Calculated properties

With HSE06-D3//r2SCAN+rVV10, we obtain for AlCl3 adsorbed at the bare (001) face of monoclinic HfO2 (coverage 0.95 per nm², reacted: split into AlCl2 (on Hf and O) and Cl (on Hf), 1 Al-Cl bond opened) (remark: not checked against measurements; counts from the monomer, though the vapour can be largely dimers; the surface is metastable, as it has a lower form; other products may be lower) an adsorption energy with surface reaction, referenced to the gas-phase molecule (exothermic negative) of -5.31 eV. Calculations on Si2Cl6 on fluorinated wurtzite ZnO(10-10) with 11.9 F/nm² (coverage 0.75 per nm², reacted: split into Si2Cl4 (on F and O) and 2 × Cl (on Zn), 2 Si-Cl bonds opened) with HSE06-D3//r2SCAN+rVV10 (remark: not checked against measurements; the surface is metastable, as it has a lower form; other products may be lower) yield an adsorption energy with surface reaction, referenced to the gas-phase molecule (exothermic negative) of -1.98 eV. With r2SCAN+rVV10, we obtain for SiCl4 on the clean rutile SnO2(110) surface (coverage 0.78 per nm², reacted: split into SiCl3 (on O and Sn) and Cl (on Sn), 1 Si-Cl bond opened) (remark: not checked against measurements; depends on the slab's thickness; other products may be lower) an adsorption energy with surface reaction, referenced to the gas-phase molecule (exothermic negative) of -2.90 eV. Calculations on ZrCp(NMe2)3 adsorbed on Si(100)-(2×1), with one OH and one H on each dimer, and every OH on the same side of the row (coverage 0.85 per nm², reacted: ZrC11H24N3 (with H from the surface, on O)) with rev-vdW-DF2//r2SCAN+rVV10 (remark: not checked against measurements; other products may be lower) yield an adsorption energy with surface reaction, referenced to the gas-phase molecule (exothermic negative) of -2.32 eV. Calculations on HBr on clean anatase TiO2(101) (coverage 0.86 per nm², reacted: split into Br (on Ti) and H (on O), 1 Br-H bond opened) with RPBE-D3//r2SCAN+rVV10 (remark: not checked against measurements; other products may be lower) yield an adsorption energy with surface reaction, referenced to the gas-phase molecule (exothermic negative) of -0.92 eV. Calculations on Cl2 adsorbed on the bare (111) facet of Cu (coverage 1.14 per nm², reacted: split into 2 × Cl (on Cu), 1 Cl-Cl bond opened) with rev-vdW-DF2 (remark: the same calculation in r2SCAN+rVV10 missed its lab check) yield an adsorption energy with surface reaction, referenced to the gas-phase molecule (exothermic negative) of -3.96 eV. Calculations on B2H6 on an a-InGaZnO4 surface with an OH density of 6.9 nm⁻² (coverage 0.86 per nm², reacted: split into B2H5 (on O) and H (on Ga), 1 B-H bond opened) with rev-vdW-DF2//r2SCAN+rVV10 (remark: not checked against measurements; one small patch, and a learned potential made the glass; the surface is metastable, as it has a lower form; other products may be lower) yield an adsorption energy with surface reaction, referenced to the gas-phase molecule (exothermic negative) of -1.41 eV. With RPBE, we obtain for atomic H adsorbed on TiN(111), with a full layer of O in the places of the next N, and H on one O in three (coverage 1.08 per nm², reacted: H2 (with H from the surface, unbound)) (remark: not checked against measurements; an idealized termination; other products may be lower) an adsorption energy with surface reaction, referenced to the gas-phase molecule (exothermic negative) of -2.56 eV. With rev-vdW-DF2, we obtain for AlHMe2 adsorbed on bare Ru(0001) (coverage 0.99 per nm², reacted: split into AlCH4 (on Ru) and CH3 (on Ru), 1 Al-C bond opened) (remark: the same calculation in r2SCAN+rVV10 missed its lab check; counts from the monomer, though the vapour can be largely dimers; other products may be lower) an adsorption energy with surface reaction, referenced to the gas-phase molecule (exothermic negative) of -3.40 eV. Calculations on atomic O adsorbed on α-cristobalite SiO2(101) with 4.9 OCH3 per nm² (coverage 0.61 per nm², reacted: OH (with H from the surface, on C)) with ωB97M-V//r2SCAN+rVV10 (remark: not checked against measurements) yield an adsorption energy with surface reaction, referenced to the gas-phase molecule (exothermic negative) of -4.82 eV and a reactive adsorption energy (against half a free O2 molecule) of -2.15 eV. With r2SCAN+rVV10, we obtain for MeCHO adsorbed on bare α-MoO3(010) (coverage 0.77 per nm², reacted: 1 of its C on 1 O, rearranged, and in the adsorbate 1 C-H bond opened and 1 O-H bond formed) (remark: other products may be lower) an adsorption energy with surface reaction, referenced to the gas-phase molecule (exothermic negative) of -1.22 eV. With RPBE, we obtain for Br2 adsorbed on the bare (111) facet of Ir (coverage 0.98 per nm², reacted: split into 2 × Br (on Ir), 1 Br-Br bond opened) (remark: the same calculation in r2SCAN+rVV10 missed its lab check) an adsorption energy with surface reaction, referenced to the gas-phase molecule (exothermic negative) of -2.49 eV. Calculations on HF adsorbed on hydroxylated MgO(111), with 13.1 bridging OH per nm² (coverage 1.09 per nm², reacted: split into F (on Mg) and OH2 (with OH from the surface, unbound), 1 F-H bond opened) with rev-vdW-DF2//r2SCAN+rVV10 (remark: not checked against measurements; other products may be lower) yield an adsorption energy with surface reaction, referenced to the gas-phase molecule (exothermic negative) of -1.48 eV. Calculations on acetylacetone (enol) adsorbed on bare bixbyite Y2O3(111) (coverage 0.52 per nm², reacted: split into C5H7O2 (on Y) and H (on O), 1 O-H bond opened) with rev-vdW-DF2//r2SCAN+rVV10 (remark: other products may be lower) yield an adsorption energy with surface reaction, referenced to the gas-phase molecule (exothermic negative) of -3.03 eV. Calculations on Ti(NMe2)4 adsorbed on Ge(100)-(2×1), with one Cl on each dimer atom (coverage 0.78 per nm², reacted: split into TiC6H18N3Cl (with Cl from the surface, unbound) and C2H6N (on Ge), 1 Ti-N bond opened) with rev-vdW-DF2//r2SCAN+rVV10 (remark: not checked against measurements; other products may be lower) yield an adsorption energy with surface reaction, referenced to the gas-phase molecule (exothermic negative) of -1.26 eV. With HSE06-D3//r2SCAN+rVV10, we obtain for AlCl3 on an AlN(0001) slab with 75% as many F as top Al atoms (coverage 1.00 per nm², reacted: split into AlCl2 (on Al and F) and Cl (on Al), 1 Al-Cl bond opened) (remark: not checked against measurements; the slab has an unscreened polarization field; counts from the monomer, though the vapour can be largely dimers; other products may be lower) an adsorption energy with surface reaction, referenced to the gas-phase molecule (exothermic negative) of -4.11 eV. With r2SCAN+rVV10, we obtain for SiH3Cl adsorbed on the clean Si-Co-Si-terminated CoSi2(111) surface (coverage 0.91 per nm², reacted: split into SiH3 (on Co and Si) and Cl (on Co and Si), 1 Si-Cl bond opened) (remark: not checked against measurements; other products may be lower) an adsorption energy with surface reaction, referenced to the gas-phase molecule (exothermic negative) of -1.51 eV. With RPBE-D3//r2SCAN+rVV10, we obtain for acetic acid adsorbed on bare hexagonal La2O3(0001) (coverage 0.83 per nm², reacted: split into C2H3O2 (on La) and H (on O), 1 O-H bond opened) (remark: other products may be lower) an adsorption energy with surface reaction, referenced to the gas-phase molecule (exothermic negative) of -1.43 eV. With r2SCAN+rVV10, we obtain for Si(nPr)Cl3 adsorbed on Mo(110), with half a layer of O in threefold hollows (2×1) (coverage 0.89 per nm², reacted: split into SiC3H7Cl2 (on O) and Cl (on Mo), 1 Si-Cl bond opened) (remark: not checked against measurements; other products may be lower) an adsorption energy with surface reaction, referenced to the gas-phase molecule (exothermic negative) of -2.31 eV. With ωB97M-V//r2SCAN+rVV10, we obtain for butanal adsorbed on Si0.5Ge0.5(100)-(2×1), with one H on each dimer atom (coverage 0.82 per nm², reacted: C4H9O (with H from the surface, on Si)) (remark: not checked against measurements; one random arrangement of the alloy; other products may be lower) an adsorption energy with surface reaction, referenced to the gas-phase molecule (exothermic negative) of -2.03 eV. With RPBE-D3//r2SCAN+rVV10, we obtain for CO adsorbate on a hydroxylated In2O3(111) surface (bixbyite structure) with a bridging OH coverage of 3.4 per nm² (coverage 0.56 per nm², reacted: CHO2 (with OH from the surface, on In)) (remark: not checked against measurements; other products may be lower) an adsorption energy with surface reaction, referenced to the gas-phase molecule (exothermic negative) of -0.23 eV. With vdW-DF2, we obtain for SiMe3Cl adsorbed on bare Rh(111) (coverage 1.01 per nm², reacted: split into SiC2H6 (on Rh), CH3 (on Rh) and Cl (on Rh), 1 Si-C and 1 Si-Cl bonds opened) (remark: the same calculation in r2SCAN+rVV10 missed its lab check; other products may be lower) an adsorption energy with surface reaction, referenced to the gas-phase molecule (exothermic negative) of -0.48 eV. Calculations on SiH3Cl adsorbed on the clean RuAl(110) surface (coverage 1.00 per nm², reacted: split into SiH (on Ru), 2 × H (on Ru) and Cl (on Al and Ru), 2 Si-H and 1 Si-Cl bonds opened) with RPBE (remark: the same calculation in r2SCAN+rVV10 missed its lab check; other products may be lower) yield an adsorption energy with surface reaction, referenced to the gas-phase molecule (exothermic negative) of -2.79 eV. Calculations on Hf(NMe2)4 adsorbed on 4H-SiC(0001), with one OH on each top Si atom (coverage 1.02 per nm², reacted: HfC8H25N4 (with H from the surface, on O)) with RPBE-D3//r2SCAN+rVV10 (remark: not checked against measurements; an idealized termination; other products may be lower) yield an adsorption energy with surface reaction, referenced to the gas-phase molecule (exothermic negative) of -1.35 eV. Calculations on AlCl3 adsorbed on GaN(10-10), with one F on each top Ga and one H on each top N (coverage 1.01 per nm², reacted: split into AlFCl2 (with F from the surface, on F) and Cl (on Ga), 1 Al-Cl bond opened) with HSE06-D3//r2SCAN+rVV10 (remark: not checked against measurements; counts from the monomer, though the vapour can be largely dimers; other products may be lower) yield an adsorption energy with surface reaction, referenced to the gas-phase molecule (exothermic negative) of -2.42 eV. Calculations on HBr adsorbed on bare β-Ga2O3(010) (coverage 0.73 per nm², reacted: split into Br (on Ga) and H (on O), 1 Br-H bond opened) with r2SCAN+rVV10 (remark: not checked against measurements; the surface is metastable, as it has a lower form; other products may be lower) yield an adsorption energy with surface reaction, referenced to the gas-phase molecule (exothermic negative) of -2.92 eV. With r2SCAN+rVV10, we obtain for hexafluoroacetylacetone (enol) adsorbed on amorphous Si3N4 with 4.3 NH2 and 4.3 NH per nm² (coverage 0.86 per nm², reacted: split into C5HO2F6 (unbound) and H (on N), 1 O-H bond opened) (remark: not checked against measurements; one small patch, and a learned potential made the glass; the surface is metastable, as it has a lower form; other products may be lower) an adsorption energy with surface reaction, referenced to the gas-phase molecule (exothermic negative) of -1.47 eV. With r2SCAN+rVV10, we obtain for SiCl4 adsorbed on Pt(111), with a quarter layer of O in fcc hollows (2×2) (coverage 0.94 per nm², reacted: split into SiCl3 (on O and Pt) and Cl (on Pt), 1 Si-Cl bond opened) (remark: not checked against measurements; other products may be lower) an adsorption energy with surface reaction, referenced to the gas-phase molecule (exothermic negative) of -1.81 eV. Calculations on CF2 adsorbed on the clean Cu2O(111) surface (coverage 0.81 per nm², reacted: split into CF (on Cu and O) and F (on Cu), 1 C-F bond opened) with HSE06-D3//r2SCAN+rVV10 (remark: not checked against measurements; other products may be lower) yield an adsorption energy with surface reaction, referenced to the gas-phase molecule (exothermic negative) of -3.00 eV. With rev-vdW-DF2//r2SCAN+rVV10, we obtain for CF2 adsorbed on amorphous Al2O3 with 7.2 F per nm² (coverage 0.90 per nm², reacted: split into CF (on Al and O) and F (on Al), 1 C-F bond opened) (remark: not checked against measurements; one small patch, and a learned potential made the glass; the surface is metastable, as it has a lower form; other products may be lower) an adsorption energy with surface reaction, referenced to the gas-phase molecule (exothermic negative) of -2.99 eV. Calculations on AlMe3 adsorbed on bare RuO2(110) (coverage 0.85 per nm², reacted: split into AlCH3 (on O and Ru) and C2H6 (unbound), 2 Al-C bonds opened and 1 C-C bond formed) with r2SCAN+rVV10 (remark: this method missed its lab check; the slab's magnetism is unchecked; the slab's magnetism is probably much exaggerated; counts from the monomer, though the vapour can be largely dimers; other products may be lower) yield an adsorption energy with surface reaction, referenced to the gas-phase molecule (exothermic negative) of -4.55 eV. With r2SCAN+rVV10, we obtain for InCl3 on the bare (001) surface of TiSi2 in the C54 structure (coverage 0.64 per nm², reacted: split into In (on Si) and 3 × Cl (on Ti), 3 In-Cl bonds opened) (remark: not checked against measurements; the thin slab distorts; counts from the monomer, though the vapour can be largely dimers; the surface is metastable, as it has a lower form; other products may be lower) an adsorption energy with surface reaction, referenced to the gas-phase molecule (exothermic negative) of -5.07 eV.